According to r2SCAN, a (10-11)-oriented RuCo6 surface in R-3 (film thickness 12.4 Å) has a mean distance to the nearest neighbour of 2.424 Å, a distance between the film's outermost nuclei of 11.63 Å and a shortest distance between two atoms of 2.318 Å.
According to HSE06+D3, a sheet of Te2As2S in R-3m (2 layers) has a mean distance to the nearest neighbour of 2.734 Å, a height between the outermost atoms of 16.01 Å and a mean spacing of the layers of 9.672 Å.
According to r2SCAN, a (110)-oriented ordered Ta0.5Nb0.5W surface in Fm-3m (film thickness 4.5 Å) has a mean distance to the nearest neighbour of 2.658 Å, a distance between the film's outermost nuclei of 2.295 Å and a shortest distance between two atoms of 2.652 Å.
At the PBEsol level, a (100)-cut slab of TlCu3Se2 (approximately 14 Å thick, with Te on the outermost Se sites) shows a mean distance to the nearest neighbour of 2.545 Å, a height between the outermost atoms of 12.82 Å and a distance from a replaced site to the nearest atom of the rest of the film of 2.562 Å.
According to r2SCAN, a (110)-oriented PtNiSb4 surface in P2/m (film thickness 9.5 Å) has a mean distance to the nearest neighbour of 2.510 Å, a distance between the film's outermost nuclei of 7.538 Å and a shortest distance between two atoms of 2.441 Å.
At the HSE06 level, the (100) surface of GaAl2N3 in I-4m2 (4.7 Å film) shows a mean distance to the nearest neighbour of 1.830 Å, a distance between the film's outermost nuclei of 3.200 Å and a shortest distance between two atoms of 1.782 Å.
At the PBEsol level, the (10-10) surface of AsTe2 in P-3m1 (14.3 Å film) shows a mean distance to the nearest neighbour of 2.802 Å, a distance between the film's outermost nuclei of 12.92 Å and a shortest distance between two atoms of 2.704 Å.
At the r2SCAN level, the (110) surface of Cu3BiS4 in Pmn21 (9.9 Å film) shows a mean distance to the nearest neighbour of 2.269 Å, a distance between the film's outermost nuclei of 9.507 Å and a shortest distance between two atoms of 2.155 Å.
According to r2SCAN, the (100) surface of La3Cu in Pnma (3.5 Å film) has a mean distance to the nearest neighbour of 2.889 Å, a distance between the film's outermost nuclei of 2.993 Å and a shortest distance between two atoms of 2.699 Å.
According to r2SCAN, the (100) surface of LaRhAgGa2 in P4/nmm (4.3 Å film) has a mean distance to the nearest neighbour of 2.576 Å, a distance between the film's outermost nuclei of 3.049 Å and a shortest distance between two atoms of 2.510 Å.
According to r2SCAN, a (11-20)-oriented Sc4Ru2PdGa surface in R-3m (film thickness 11.4 Å) has a mean distance to the nearest neighbour of 2.717 Å, a distance between the film's outermost nuclei of 9.404 Å and a shortest distance between two atoms of 2.563 Å.
At the r2SCAN level, a (110)-oriented Ra2LaOsO6 surface in Fm-3m (film thickness 12.2 Å) (remark: not the ground state) shows a mean distance to the nearest neighbour of 2.167 Å, a distance between the film's outermost nuclei of 11.42 Å and a shortest distance between two atoms of 1.865 Å.
According to r2SCAN, a (0001)-oriented Rh3Pt surface in P63/mmc (film thickness 6.6 Å) has a mean distance to the nearest neighbour of 2.682 Å, a distance between the film's outermost nuclei of 4.459 Å and a shortest distance between two atoms of 2.674 Å.
At the r2SCAN level, a (11-20)-oriented YAuSi surface in P63mc (film thickness 4.3 Å) shows a mean distance to the nearest neighbour of 2.655 Å, a distance between the film's outermost nuclei of 2.302 Å and a shortest distance between two atoms of 2.525 Å.
According to HSE06, a (11-20)-oriented Al5P2AsSb2 surface in R3m (film thickness 4.1 Å) has a mean distance to the nearest neighbour of 2.399 Å, a distance between the film's outermost nuclei of 3.021 Å and a shortest distance between two atoms of 2.285 Å.
At the HSE06 level, a (001)-oriented BaAg2HfSe4 surface in I222 (film thickness 12.7 Å) shows a mean distance to the nearest neighbour of 2.636 Å, a distance between the film's outermost nuclei of 11.50 Å and a shortest distance between two atoms of 2.503 Å.
At the r2SCAN level, the (11-20) surface of ZrV3C4 in R-3m (6.0 Å film) shows a mean distance to the nearest neighbour of 1.979 Å, a distance between the film's outermost nuclei of 4.859 Å and a shortest distance between two atoms of 1.901 Å.
According to HSE06, a (010)-oriented Y2LuScO6 surface in P21/c (film thickness 10.9 Å) has a mean distance to the nearest neighbour of 2.126 Å, a distance between the film's outermost nuclei of 9.737 Å and a shortest distance between two atoms of 2.001 Å.
At the HSE06 level, a (010)-oriented FeSeS surface in P21/c (film thickness 11.0 Å) shows a mean distance to the nearest neighbour of 2.257 Å, a distance between the film's outermost nuclei of 9.927 Å and a shortest distance between two atoms of 2.209 Å.
According to r2SCAN, a (010)-oriented PtSn4-type IrSn4 surface (film thickness 5.7 Å) has a mean distance to the nearest neighbour of 2.738 Å, a distance between the film's outermost nuclei of 2.768 Å and a shortest distance between two atoms of 2.738 Å.
At the r2SCAN level, the (100) surface of BaSrRhO3 in C2/m (19.6 Å film) shows a mean distance to the nearest neighbour of 2.207 Å, a distance between the film's outermost nuclei of 17.36 Å and a shortest distance between two atoms of 1.931 Å.
According to PBEsol, a (001) film of Ir2NiGe4 (about 11 Å thick (on the ordered crystal's own axes), with Co for the outermost Ir) has a mean distance to the nearest neighbour of 2.347 Å, a height between the outermost atoms of 8.404 Å and a distance from a replaced site to the nearest atom of the rest of the film of 2.288 Å.
According to PBEsol, a (001)-oriented NiPt surface in I41/amd (film thickness 7.6 Å) has a mean distance to the nearest neighbour of 2.570 Å, a distance between the film's outermost nuclei of 5.656 Å and a shortest distance between two atoms of 2.555 Å.
At the r2SCAN level, a (10-10) slab of HfN (hafnium nitride) in P63/mmc (film thickness 8.1 Å) shows a mean distance to the nearest neighbour of 2.212 Å, a distance between the film's outermost nuclei of 6.811 Å and a shortest distance between two atoms of 2.176 Å.
At the r2SCAN level, a (010)-oriented Sn6S2SeTe3 surface in C2/m (film thickness 19.3 Å) shows a mean distance to the nearest neighbour of 2.850 Å, a distance between the film's outermost nuclei of 17.73 Å and a shortest distance between two atoms of 2.692 Å.
According to r2SCAN, a (10-10)-oriented Zr2VCo3 surface in P63/mmc (film thickness 4.3 Å) (remark: doubtful) has a mean distance to the nearest neighbour of 2.478 Å, a distance between the film's outermost nuclei of 3.196 Å and a shortest distance between two atoms of 2.343 Å.
At the r2SCAN level, the (110) surface of VAu8 in I4/mmm (18.5 Å film) (remark: not the ground state) shows a mean distance to the nearest neighbour of 2.839 Å, a distance between the film's outermost nuclei of 16.60 Å and a shortest distance between two atoms of 2.800 Å.
At the HSE06 level, a (0001)-oriented Fr2RbSb surface in P63/mmc (film thickness 6.0 Å) shows a mean distance to the nearest neighbour of 3.983 Å, a distance between the film's outermost nuclei of 4.222 Å and a shortest distance between two atoms of 3.745 Å.
At the r2SCAN level, a (11-20)-oriented BaIr2PdGa4 surface in R-3m (film thickness 8.5 Å) shows a mean distance to the nearest neighbour of 2.612 Å, a distance between the film's outermost nuclei of 6.944 Å and a shortest distance between two atoms of 2.462 Å.
At the PBEsol level, a (001)-oriented CoPd2 surface in Immm (film thickness 16.2 Å) shows a mean distance to the nearest neighbour of 2.605 Å, a distance between the film's outermost nuclei of 14.69 Å and a shortest distance between two atoms of 2.585 Å.
According to r2SCAN, a (10-10)-oriented LiTl2TiCl6 surface in R-3 (film thickness 4.0 Å) has a mean distance to the nearest neighbour of 2.478 Å, a distance between the film's outermost nuclei of 3.519 Å and a shortest distance between two atoms of 2.232 Å.
At the r2SCAN level, a (100)-oriented LaRhGeO surface in P4/nmm (film thickness 6.2 Å) shows a mean distance to the nearest neighbour of 2.335 Å, a distance between the film's outermost nuclei of 4.192 Å and a shortest distance between two atoms of 2.286 Å.